First-principles data

According to r2SCAN meta-GGA, Sn4Zr5 (space group P63/mcm) has a bulk modulus B_0 of 110 GPa.

According to r2SCAN meta-GGA, tetragonal spinel Cu2GeO4 has an E_form of -1.18 eV per atom.

According to r2SCAN meta-GGA, LiRb2AsO4 (space group Cmc21) has an E_form of -1.94 eV per atom.

At the r2SCAN meta-GGA level, SrCa2P2O8 (space group R-3m) shows a total magnetic moment per atom of 0.00 μ_B/atom.

At the r2SCAN meta-GGA level, the (113) surface of Mg7In5 (space group P4/mmm) shows a specific surface energy of 0.52 J/m2.

At the PBEsol+DMFT at 600 K with a fixed double counting, paramagnetic level, Co3Ta3C (space group Fd-3m) (double counting: fixed, kelvin: 600) shows a charge gap of the paramagnetic DMFT solution of 0.0 eV, a correlation-induced mass enhancement calculated with DMFT of 1.40, a Sommerfeld coefficient γ per formula unit from DMFT of 17.8 mJ/(mol K²), a DMFT long-time local moment along one axis in the paramagnetic state, maximum over sites of 0.30 Bohr magnetons and a largest DMFT instantaneous on-site magnetic moment (z component) of 1.50 Bohr magnetons.

According to HSE06 hybrid DFT, CaSeO4 (space group Pnma) has a calculated E_g^dir of 5.99 eV.

At the r2SCAN meta-GGA level, a (210)-oriented surface of MnNb8 (space group I4/mmm) shows an electron work function of 3.87 eV.

According to r2SCAN+rVV10, SnTe5 (space group P2/m) has a total magnetic moment per atom of 0.00 μ_B/atom.

According to r2SCAN meta-GGA, FeHf (space group Pm-3m) has a volume of 15.4 Å³ per atom.

At the PBEsol+DMFT at 600 K with a fixed double counting, paramagnetic level, V5Ge (space group Cmmm) shows a charge gap of the paramagnetic DMFT solution of 0.0 eV, a correlation-induced mass enhancement calculated with DMFT of 1.29, a Sommerfeld coefficient γ per formula unit from DMFT of 16.6 mJ/(mol K²), a DMFT local moment μ_loc (instantaneous) of 1.895 Bohr magnetons and a long-time local moment from DMFT of 0.34 Bohr magnetons.

At the HSE06 hybrid DFT level, Na5Ca2AlP4O16 (space group Cc) shows a calculated electronic band gap of 6.62 eV.